Q: What does DFT-r2SCAN give for the (010) surface of Sm3Co2Ge3 (Cmcm)?
A: The work function is 2.7 eV.

Task: estimate the DFT-r2SCAN result for PtCaGe2(101) (Immm).
Answer: work function 3.2 eV

Q: What does DFT-r2SCAN give for Ga4Ti5(10-12) (P63/mcm)?
A: The work function is 4.0 eV.

Q: What does DFT-r2SCAN give for the (105) surface of ErCo2B2 (I4/mmm) (no spin)?
A: The work function is 3.4 eV.

Q: What does DFT-r2SCAN give for Zn3Co(10-10) (P63/mmc)?
A: The work function is 4.5 eV.

Q: What does DFT-r2SCAN give for Ga4V2Dy(301) (I4/mmm)?
A: The work function is 3.9 eV.

Task: estimate the DFT-r2SCAN result for RhTaGe(012) (Pnma).
Answer: work function 4.4 eV

Task: estimate the r²SCAN+rVV10 result for the (010) surface of Hg3Bi4Sb2 (C2/m).
Answer: work function 4.1 eV

Task: estimate the DFT-r2SCAN result for NiFeSi(100) (Pnma).
Answer: work function 4.2 eV

Q: What does DFT-r2SCAN give for the (105) surface of Mn2Rh (I4/mmm)?
A: The work function is 4.0 eV.

Task: estimate the DFT-r2SCAN result for Zr2Y3N4(31-2) (C2/m).
Answer: work function 2.7 eV

Q: What does r²SCAN+rVV10 give for Gd3Te4(100) (I4/mmm)?
A: The work function is 3.7 eV.

Task: estimate the DFT-r2SCAN result for IrZr2(112) (I4/mcm).
Answer: work function 3.8 eV

Task: estimate the DFT-r2SCAN result for ZrAsTe(011) (Immm).
Answer: work function 5.1 eV

Q: What does DFT-r2SCAN give for CoMn2Ge(100) (Imm2)?
A: The work function is 3.9 eV.

Q: What does DFT-r2SCAN give for the (11-21) surface of ZrTa2B6 (P6/mmm)?
A: The work function is 4.3 eV.